First-principles data

Ti3Ge2 [P4/mbm] by r²SCAN, from the Fermi surface -> mean plasma energy ħω_p 2.22 eV